First-principles data

We ran UppASD on rhombohedral double perovskite lanthanum nickel manganite and found that its Curie temperature from spin Monte Carlo simulations is 619 K. Experiment gives La2NiMnO6 (B-site ordered perovskite) a Curie temperature of 280 K.